First-principles data

DFT-PBEsol run on Ba2TiSnO6 [P4/mmm] finished: mean atomic volume = 13.3 Å³/atom
DFT-PBE run on ordered GaP₀.₇₅As₀.₂₅ [R3m] finished: mean atomic volume = 22.0 Å³/atom